{"compound": "zinc-blende magnesium selenide", "method": "PET-OMAD-S (machine-learned potential)", "average lattice thermal conductivity at room temperature [W m-1 K-1]": 12.24, "isotropic average of the lattice thermal conductivity tensor at room temperature in the absence of isotopic disorder [W m-1 K-1]": 12.84}
{"compound": "NaCl-type strontium selenide", "system": "-3% isotropic strain within the (001) plane", "method": "PET-OMat-S (machine-learned potential)", "average lattice thermal conductivity at room temperature [W m-1 K-1]": 15.97, "κ_L perpendicular to c at room temperature [W m-1 K-1]": 18.67, "lattice thermal conductivity in the c direction at room temperature [W m-1 K-1]": 10.57, "isotropic average of the lattice thermal conductivity tensor at room temperature in the absence of isotopic disorder [W m-1 K-1]": 16.93}
{"compound": "ordered Ga0.5In0.5N", "space_group": "P-4m2", "method": "PET-OMat-S (machine-learned potential)", "average lattice thermal conductivity at room temperature [W m-1 K-1]": 88.25, "κ_L perpendicular to c at room temperature [W m-1 K-1]": 97.55, "lattice thermal conductivity in the c direction at room temperature [W m-1 K-1]": 69.65, "isotropic average of the lattice thermal conductivity tensor at room temperature in the absence of isotopic disorder [W m-1 K-1]": 95.90}
{"compound": "SiC", "space_group": "P3m1", "system": "at 2.5 GPa", "method": "PET-MAD-S 1.6 (machine-learned potential)", "average lattice thermal conductivity at room temperature [W m-1 K-1]": 440.8, "κ_L perpendicular to c at room temperature [W m-1 K-1]": 466.0, "lattice thermal conductivity in the c direction at room temperature [W m-1 K-1]": 390.4, "isotropic average of the lattice thermal conductivity tensor at room temperature in the absence of isotopic disorder [W m-1 K-1]": 488.2, "observed": "SiC (4H, P63mc) at ambient pressure: thermal conductivity 345 W/(m K) (single crystal, along c, 300 K, semi-insulating); SiC (6H, P63mc) at ambient pressure: thermal conductivity 5 W/(cm K) (300 K); SiC (α, P63mc) at ambient pressure: thermal conductivity 490 W/(m K) (in the basal plane)"}
{"compound": "ordered AlSb0.5P0.5", "space_group": "P-4m2", "method": "PET-OMat-S (machine-learned potential)", "average lattice thermal conductivity at room temperature [W m-1 K-1]": 33.44, "κ_L perpendicular to c at room temperature [W m-1 K-1]": 36.28, "lattice thermal conductivity in the c direction at room temperature [W m-1 K-1]": 27.75, "isotropic average of the lattice thermal conductivity tensor at room temperature in the absence of isotopic disorder [W m-1 K-1]": 34.18}
{"compound": "zinc-blende gallium arsenide", "method": "PBEsol", "average lattice thermal conductivity at room temperature [W m-1 K-1]": 35.69, "isotropic average of the lattice thermal conductivity tensor at room temperature in the absence of isotopic disorder [W m-1 K-1]": 36.44, "observed": "thermal conductivity 0.45 W/(cm K) (zincblende, 300 K)"}
{"compound": "BeTe", "space_group": "F-43m", "method": "PET-MAD-S 1.6 (machine-learned potential)", "average lattice thermal conductivity at room temperature [W m-1 K-1]": 76.01, "isotropic average of the lattice thermal conductivity tensor at room temperature in the absence of isotopic disorder [W m-1 K-1]": 127.4}
{"compound": "AlB3P4", "space_group": "P-43m", "method": "PBEsol", "average lattice thermal conductivity at room temperature [W m-1 K-1]": 92.14, "isotropic average of the lattice thermal conductivity tensor at room temperature in the absence of isotopic disorder [W m-1 K-1]": 94.08}